Computed values

When an O atom (neighbours Ga at 1.82 Å (which has 4 O), Zn at 1.95 Å (4 O), In at 2.02 Å (6 O), In at 2.61 Å (6 O); 3.82 Å from the defect) at an O vacancy (charge +2; the missing O was bonded to 1 In, 1 Ga and 1 Zn; nearest metals Zn at 2.3 Å, In at 3.3 Å, Ga at 3.3 Å and In at 3.6 Å) in low-density a-InGaZnO4 model with ρ = 4.75 g·cm⁻³ (1 eV smearing, energy calibration from the experimental ZnO peak position) is calculated with r²SCAN with a full core hole (remark: not checked against measurements; a learned potential made the glass), the O K-edge absorption cross section at the 1st of 4 peaks is 0.68 Mb, the absolute height of the 2nd of 4 peaks in the oxygen K-edge absorption spectrum is 0.90 Mb, the O K-edge XANES intensity at the top of peak 3 of 4 (as a cross section) is 0.95 Mb and the maximum cross-section of the 4th of 4 peaks in the O K-edge absorption spectrum is 0.37 Mb.